First-principles data

tetragonal Ti2FeRh2CuAl2 (P-4m2)
functional: r2SCAN
calculated density: 7.26 g/cm^3